{"formula": "CdHgS₄Zn₂", "sg": "I-42m", "case": "+2% uniaxial strain parallel to [001]", "xc": "Stillinger-Weber (force field)", "atomic volume [Å³/atom]": 22.4}